First-principles data

- bare Ru(0001) surface, reaction Hf(NMe2)4 → Hf(NMe2)3* + NMe2* (Hf(NMe2)4 = tetrakis(dimethylamido)hafnium) at a full inhibitor layer of aniline (bound by aniline → C6H6N* + ½ H2; 1.9 per nm²), 1.57 nm² supercell: r²SCAN+rVV10 (remark: not checked against measurements; from a constrained structure, not a true saddle) ΔE‡ relative to the separated reactants 0.29 eV, ΔE‡ (from the adsorbed state) 1.43 eV, increase in TS energy caused by the inhibitor, relative to the uninhibited surface, each at its best site 3.48 eV
- amorphous Si3N4 with 4.3 NH2 and 4.3 NH per nm², reaction N-H* + Ru(cymene)(chd) → N-Ru(cymene)(chd·H)* (Ru(cymene)(chd) = (1,3-cyclohexadiene)(p-cymene)ruthenium) at a full inhibitor layer of acetylacetone (enol) (bound by Hacac + NH2* → C5H7O2* + NH3; 3.4 per nm²), 1.16 nm² cell: r²SCAN+rVV10 (remark: not checked against measurements; from a constrained structure, not a true saddle; its edge-sharing tetrahedra may be unusually reactive; one patch of a glass that a learned potential made; the slab has a lower form) ΔE‡ relative to the separated reactants 5.13 eV, ΔE‡ (from the adsorbed state) 5.95 eV, increase in TS energy caused by the inhibitor, relative to the uninhibited surface, each at its best site 4.49 eV
- a-Al<sub>2</sub>O<sub>3</sub> with a surface OH coverage of 7.2 per nm², reaction O-H* + MoCl5 → O-MoCl4* + HCl at a full inhibitor layer of (dimethylamino)dimethyl(octyl)silane (bound by SiMe2(nOct)(NMe2) + H* → SiC10H23* + C2H7N; 2.7 per nm²), less one molecule per cell,, 1.11 nm² supercell: optB88-vdW//r²SCAN+rVV10 (remark: not checked against measurements; energies may be too low, as the slab itself rearranged; one patch of a glass that a learned potential made; the slab has a lower form) ΔE‡ relative to the separated reactants -0.12 eV, ΔE‡ (from the adsorbed state) 0.87 eV, increase in TS energy caused by the inhibitor, relative to the uninhibited surface, each at its best site 1.11 eV, ΔE, separated reactants → adsorbed products -0.76 eV, reaction energy between isolated reactants and isolated products -0.91 eV
- bare Cu(111) surface, reaction C4H10N* + H2O → BuNH2 + OH* at a full inhibitor layer of butylamine (bound by BuNH2 → C4H10N* + ½ H2; 6.1 per nm²), 1.48 nm² supercell: RPBE//r²SCAN+rVV10 (remark: r2SCAN+rVV10 missed its lab check on layers' densities and losses; an unconfirmed saddle) ΔE‡ relative to the separated reactants 1.17 eV, highest barrier measured from an on-path minimum -0.02 eV